Calculations on a freestanding 1.84 nm thick membrane with (110) surface orientation, made of Al2Cu (space group I4/mcm, No. 140) (17 atomic planes, both surfaces truncated at the Al plane 1.35 Å above the next Al plane, ordered array of 4.9 O adatoms per nm² on the upper surface, current in the [001] direction at 300 K) with DFT-r2SCAN (remark: not checked against measurements) yield a ballistic conductance per width of 14.8 G₀/nm, a ballistic conductance per cross-sectional area of 0.626 ×10¹⁵ S/m², a ratio to the bulk's ballistic conductance per area of 0.562, a ratio to the bulk's conductivity (at the same constant relaxation time) of 0.377 and a ratio to the clean film's ballistic conductance (along the same crystal direction) of 0.762. With DFT-r2SCAN, we obtain for a freestanding 0.33 nm thick membrane with (100) surface orientation, made of TiSi (space group Pnma, No. 62) (4-atomic-layer slab, both surfaces Ti-terminated, unrelaxed spacing of 0.86 Å to the subsurface Si layer, T = 300 K, transport along [001]) (remark: not checked against measurements; very sensitive to the Fermi level) a ballistic conductance per width of 0.910 G₀/nm, a ballistic conductance per cross-sectional area of 0.217 ×10¹⁵ S/m², a ratio to the bulk's ballistic conductance per area of 0.934 and a ratio to the bulk's conductivity (at the same constant relaxation time) of 0.709. With RPBE on rescaled r2SCAN geometries, we obtain for a free-standing 1.72 nm thick (100) film of TaAs (space group I41md) (10 atomic layers, 300 K, current along [001]) (remark: not checked against measurements; very sensitive to the Fermi level) a ballistic conductance per width (Fermi level shifted by -0.2 eV) of 2.61 G₀/nm, a ballistic conductance per width (Fermi level shifted by -0.1 eV) of 2.37 G₀/nm, a ballistic conductance per width (Fermi level shifted by +0.1 eV) of 2.14 G₀/nm and a ballistic conductance per width (Fermi level shifted by +0.2 eV) of 3.47 G₀/nm. Calculations on a free-standing 0.94 nm thick (111) film of Al3Sc (space group Pm-3m) (4 atomic layers, 300 K, current along [1-21]) with DFT-r2SCAN (remark: not checked against measurements) yield a ballistic conductance per width (Fermi level shifted by -0.2 eV) of 4.61 G₀/nm, a ballistic conductance per width (Fermi level shifted by -0.1 eV) of 5.54 G₀/nm, a ballistic conductance per width (Fermi level shifted by +0.1 eV) of 5.53 G₀/nm and a ballistic conductance per width (Fermi level shifted by +0.2 eV) of 4.74 G₀/nm. Calculations on a freestanding 1.36 nm thick membrane with (111) surface orientation, made of Pt (space group Fm-3m, No. 225) (6 monolayers, 300 K, transport along [1-21]) with RPBE on rescaled PBEsol geometries (remark: not checked against measurements) yield a ballistic conductance per width of 29.9 G₀/nm, a ballistic conductance per cross-sectional area of 1.67 ×10¹⁵ S/m², a ratio to the bulk's ballistic conductance per area of 0.820 and a ratio to the bulk's conductivity (at the same constant relaxation time) of 0.748. Calculations on a freestanding 1.14 nm thick membrane with (100) surface orientation, made of Rh (space group Fm-3m, No. 225) (thickness: 6 atomic layers, top-side adsorbate: ordered O at 6.9 atoms/nm², temperature: 300 K, transport direction: [001]) with PBEsol on rescaled r2SCAN geometries (remark: not checked against measurements) yield a ballistic conductance per width of 21.3 G₀/nm, a ballistic conductance per cross-sectional area of 1.46 ×10¹⁵ S/m², a ratio to the bulk's ballistic conductance per area of 0.608, a ratio to the bulk's conductivity (at the same constant relaxation time) of 0.360 and a ratio to the clean film's ballistic conductance (along the same crystal direction) of 0.756. With PBEsol + non-self-consistent spin-orbit coupling on rescaled r2SCAN geometries, we obtain for a freestanding 0.23 nm thick membrane with (110) surface orientation, made of Ta (space group Im-3m, No. 229) (thickness 1 ML, temperature 300 K, current direction [1-1-1]) (remark: not checked against measurements) a ballistic conductance per width of 5.56 G₀/nm, a ballistic conductance per cross-sectional area of 1.85 ×10¹⁵ S/m², a ratio to the bulk's ballistic conductance per area of 1.02 and a ratio to the bulk's conductivity (at the same constant relaxation time) of 1.09. With RPBE on rescaled PBEsol geometries, we obtain for a free-standing 1.2 nm thick (111) film of Co (space group Fm-3m) (6 atomic layers, 300 K, current along [1-21]) (remark: not checked against measurements) a ballistic conductance per width of 17.0 G₀/nm, a ballistic conductance per cross-sectional area of 1.07 ×10¹⁵ S/m², a ratio to the bulk's ballistic conductance per area of 0.673, a ratio to the bulk's conductivity (at the same constant relaxation time) of 0.826 and a share of the ballistic conductance in the majority spin channel of 45 %. With DFT-r2SCAN, we obtain for a freestanding 1.74 nm thick membrane with (111) surface orientation, made of CoSi2 (space group Fm-3m, No. 225) (atomic layers: 17, termination: Si on both faces, as-cut spacing to next Si layer: 1.53 Å, temperature: 300 K, transport direction: [10-1]) (remark: not checked against measurements) a ballistic conductance per width of 15.7 G₀/nm, a ballistic conductance per cross-sectional area of 0.700 ×10¹⁵ S/m², a ratio to the bulk's ballistic conductance per area of 0.876 and a ratio to the bulk's conductivity (at the same constant relaxation time) of 0.760. With PBEsol on rescaled r2SCAN geometries, we obtain for a freestanding 1.78 nm thick membrane with (110) surface orientation, made of Mo (space group Im-3m, No. 229) (thickness: 8 atomic layers, top-side adsorbate: ordered H at 7.1 atoms/nm², temperature: 300 K, transport direction: [001]) (remark: not checked against measurements) a ballistic conductance per width (Fermi level shifted by -0.2 eV) of 26.0 G₀/nm, a ballistic conductance per width (Fermi level shifted by -0.1 eV) of 26.8 G₀/nm, a ballistic conductance per width (Fermi level shifted by +0.1 eV) of 27.0 G₀/nm and a ballistic conductance per width (Fermi level shifted by +0.2 eV) of 28.2 G₀/nm. With PBEsol + non-self-consistent spin-orbit coupling on rescaled r2SCAN geometries, we obtain for a freestanding 1.16 nm thick membrane with (100) surface orientation, made of Nb (space group Im-3m, No. 229) (7 monolayers, 300 K, transport along [001]) (remark: not checked against measurements) a ballistic conductance per width (Fermi level shifted by -0.2 eV) of 19.0 G₀/nm, a ballistic conductance per width (Fermi level shifted by -0.1 eV) of 19.4 G₀/nm, a ballistic conductance per width (Fermi level shifted by +0.1 eV) of 15.1 G₀/nm and a ballistic conductance per width (Fermi level shifted by +0.2 eV) of 15.0 G₀/nm. Calculations on a freestanding 1.06 nm thick membrane with (110) surface orientation, made of AlIr (space group Pm-3m, No. 221) (thickness: 5 atomic layers, top-side adsorbate: ordered O at 7.9 atoms/nm², temperature: 300 K, transport direction: [1-10]) with PBEsol + non-self-consistent spin-orbit coupling on rescaled r2SCAN geometries (remark: not checked against measurements) yield a ballistic conductance per width of 3.82 G₀/nm, a ballistic conductance per cross-sectional area of 0.280 ×10¹⁵ S/m², a ratio to the bulk's ballistic conductance per area of 0.913, a ratio to the bulk's conductivity (at the same constant relaxation time) of 0.678 and a ratio to the clean film's ballistic conductance (along the same crystal direction) of 0.735. With RPBE on rescaled r2SCAN geometries, we obtain for a free-standing 1.19 nm thick (111) film of ZrN (space group Fm-3m) (9 atomic layers, both faces Zr-terminated, 300 K, current along [10-1]) (remark: not checked against measurements) a ballistic conductance per width (Fermi level shifted by -0.2 eV) of 10.4 G₀/nm, a ballistic conductance per width (Fermi level shifted by -0.1 eV) of 9.80 G₀/nm, a ballistic conductance per width (Fermi level shifted by +0.1 eV) of 9.22 G₀/nm and a ballistic conductance per width (Fermi level shifted by +0.2 eV) of 9.77 G₀/nm. Calculations on a freestanding 0.67 nm thick membrane with (110) surface orientation, made of W (space group Im-3m, No. 229) (thickness: 3 atomic layers, top-side adsorbate: ordered Cl at 7 atoms/nm², temperature: 300 K, transport direction: [1-1-1]) with RPBE on rescaled r2SCAN geometries (remark: not checked against measurements; the adsorbed atoms are so close that they probably repel and overlap) yield a ballistic conductance per width of 8.66 G₀/nm, a ballistic conductance per cross-sectional area of 0.989 ×10¹⁵ S/m², a ratio to the bulk's ballistic conductance per area of 1.15, a ratio to the bulk's conductivity (at the same constant relaxation time) of 0.667 and a ratio to the clean film's ballistic conductance (along the same crystal direction) of 0.716. With PBEsol on rescaled r2SCAN geometries, we obtain for a freestanding 4.98 nm thick membrane with (111) surface orientation, made of Ag (space group Fm-3m, No. 225) (21 monolayers, 300 K, transport along [1-21]) (remark: not checked against measurements) a ballistic conductance per width (Fermi level shifted by -0.2 eV) of 52.8 G₀/nm, a ballistic conductance per width (Fermi level shifted by -0.1 eV) of 53.3 G₀/nm, a ballistic conductance per width (Fermi level shifted by +0.1 eV) of 54.1 G₀/nm and a ballistic conductance per width (Fermi level shifted by +0.2 eV) of 54.4 G₀/nm. Calculations on a freestanding 1.12 nm thick membrane with (10-10) surface orientation, made of MoP (space group P-6m2, No. 187) (8-atomic-layer slab with inequivalent surfaces, ordered N overlayer adsorbed on the P-terminated top at a coverage of 9.7 atoms nm⁻², current in the [1-210] direction at 300 K) with PBEsol on rescaled r2SCAN geometries (remark: not checked against measurements) yield a ballistic conductance per width (Fermi level shifted by -0.2 eV) of 9.73 G₀/nm, a ballistic conductance per width (Fermi level shifted by -0.1 eV) of 9.34 G₀/nm, a ballistic conductance per width (Fermi level shifted by +0.1 eV) of 8.44 G₀/nm and a ballistic conductance per width (Fermi level shifted by +0.2 eV) of 8.18 G₀/nm. Calculations on a freestanding 0.95 nm thick membrane with (111) surface orientation, made of Au (space group Fm-3m, No. 225) (4 monolayers, 300 K, transport along [1-21]) with RPBE on rescaled r2SCAN geometries (remark: not checked against measurements) yield a ballistic conductance per width (Fermi level shifted by -0.2 eV) of 10.2 G₀/nm, a ballistic conductance per width (Fermi level shifted by -0.1 eV) of 10.3 G₀/nm, a ballistic conductance per width (Fermi level shifted by +0.1 eV) of 10.8 G₀/nm and a ballistic conductance per width (Fermi level shifted by +0.2 eV) of 10.8 G₀/nm. With r2SCAN on rescaled PBEsol geometries, we obtain for a freestanding 0.8 nm thick membrane with (110) surface orientation, made of AlCo (space group Pm-3m, No. 221) (4 monolayers, 300 K, transport along [001]) (remark: not checked against measurements) a ballistic conductance per width of 9.06 G₀/nm, a ballistic conductance per cross-sectional area of 0.880 ×10¹⁵ S/m², a ratio to the bulk's ballistic conductance per area of 2.11 and a ratio to the bulk's conductivity (at the same constant relaxation time) of 1.66. Calculations on a freestanding 0.7 nm thick membrane with (10-10) surface orientation, made of Ru (space group P6_3/mmc, No. 194) (6 atomic layers thick, both surfaces Ru-terminated and cut 0.78 Å above the subsurface layer, ordered F overlayer of 8.7 atoms nm⁻² on top, T = 300 K, current in the [0001] direction) with RPBE on rescaled r2SCAN geometries (remark: not checked against measurements; functionals differ widely on its moments) yield a ballistic conductance per width (Fermi level shifted by -0.2 eV) of 8.67 G₀/nm, a ballistic conductance per width (Fermi level shifted by -0.1 eV) of 8.83 G₀/nm, a ballistic conductance per width (Fermi level shifted by +0.1 eV) of 7.86 G₀/nm and a ballistic conductance per width (Fermi level shifted by +0.2 eV) of 7.41 G₀/nm. Calculations on a freestanding 1.15 nm thick membrane with (111) surface orientation, made of Al (space group Fm-3m, No. 225) (thickness: 5 atomic layers, top-side adsorbate: ordered Cl at 7.3 atoms/nm², temperature: 300 K, transport direction: [10-1]) with RPBE on rescaled r2SCAN geometries (remark: not checked against measurements; the adsorbed atoms are so close that they probably repel and overlap) yield a ballistic conductance per width of 14.2 G₀/nm, a ballistic conductance per cross-sectional area of 0.938 ×10¹⁵ S/m², a ratio to the bulk's ballistic conductance per area of 0.651, a ratio to the bulk's conductivity (at the same constant relaxation time) of 0.407 and a ratio to the clean film's ballistic conductance (along the same crystal direction) of 0.701. With RPBE on rescaled r2SCAN geometries, we obtain for a free-standing 0.67 nm thick (111) film of Ir (space group Fm-3m) (3 atomic layers, with 7.8 F atoms/nm² adsorbed in an ordered layer on the top face, 300 K, current along [10-1]) (remark: not checked against measurements) a ballistic conductance per width (Fermi level shifted by -0.2 eV) of 14.0 G₀/nm, a ballistic conductance per width (Fermi level shifted by -0.1 eV) of 14.0 G₀/nm, a ballistic conductance per width (Fermi level shifted by +0.1 eV) of 14.1 G₀/nm and a ballistic conductance per width (Fermi level shifted by +0.2 eV) of 13.8 G₀/nm. Calculations on a freestanding 1.05 nm thick membrane with (110) surface orientation, made of AlRu (space group Pm-3m, No. 221) (thickness: 5 atomic layers, top-side adsorbate: ordered F at 7.9 atoms/nm², temperature: 300 K, transport direction: [1-10]) with DFT-r2SCAN (remark: not checked against measurements; magnetic here, unlike the bulk, perhaps spuriously; functionals differ widely on its moments) yield a ballistic conductance per width (Fermi level shifted by -0.2 eV) of 12.2 G₀/nm, a ballistic conductance per width (Fermi level shifted by -0.1 eV) of 10.9 G₀/nm, a ballistic conductance per width (Fermi level shifted by +0.1 eV) of 9.35 G₀/nm and a ballistic conductance per width (Fermi level shifted by +0.2 eV) of 7.90 G₀/nm. Calculations on a free-standing 1.3 nm thick (0001) film of TaN (space group P-6m2) (9 atomic layers, both faces Ta-terminated, 300 K, current along [1-100]) with PBEsol + non-self-consistent spin-orbit coupling on rescaled r2SCAN geometries (remark: not checked against measurements; functionals differ widely on its moments) yield a ballistic conductance per width of 8.09 G₀/nm, a ballistic conductance per cross-sectional area of 0.485 ×10¹⁵ S/m², a ratio to the bulk's ballistic conductance per area of 25.6 and a ratio to the bulk's conductivity (at the same constant relaxation time) of 25.2. With DFT-r2SCAN, we obtain for a freestanding 0.72 nm thick membrane with (100) surface orientation, made of Cu (space group Fm-3m, No. 225) (thickness: 4 atomic layers, top-side adsorbate: ordered F at 7.8 atoms/nm², temperature: 300 K, transport direction: [001]) (remark: not checked against measurements) a ballistic conductance per width of 5.70 G₀/nm, a ballistic conductance per cross-sectional area of 0.618 ×10¹⁵ S/m², a ratio to the bulk's ballistic conductance per area of 0.558, a ratio to the bulk's conductivity (at the same constant relaxation time) of 0.365 and a ratio to the clean film's ballistic conductance (along the same crystal direction) of 0.551.